a (100) superlattice of anatase TiO2 and HfO2, 1 and 1 cation planes in turn, stress-free, space group P21/m, the ideal anatase cell's axes / PBEsol (remark: the same calculation in PBEsol on the r2SCAN+rVV10 structure missed its lab check) / ε∞ along a: 5.11 / clamped-ion permittivity along the b axis: 5.24 / optical permittivity ε∞ along c: 4.88
anatase TiO2 with 1 Ga for Ti and 1 interstitial Li in 16 formula units, lowest arrangement found, stress-free, space group C2, the ideal anatase cell's axes a ≤ b / LDA (remark: the same calculation in PBEsol on the r2SCAN+rVV10 structure missed its lab check) / ε∞ along a: 6.64 / clamped-ion permittivity along the b axis: 6.64 / optical permittivity ε∞ along c: 6.07
TiO₂ in its rutile form, -0.5% biaxially strained (001) layer, P42/mnm symmetry, axes in the ideal rutile setting, a ≤ b / PBEsol (remark: the same calculation in PBEsol on the r2SCAN+rVV10 structure missed its lab check; its symmetry isn't settled) / ε∞ along a: 7.40 / clamped-ion permittivity along the b axis: 7.40 / optical permittivity ε∞ along c: 8.82
anatase TiO2 with 1 Al for Ti and 1 Sb for Ti in 8 formula units, lowest arrangement found, stress-free, space group P-42m, the ideal anatase cell's axes a ≤ b / PBEsol on r2SCAN+rVV10 geometries (remark: this method missed its lab check) / ε∞ along a: 5.98 / clamped-ion permittivity along the b axis: 5.98 / optical permittivity ε∞ along c: 5.58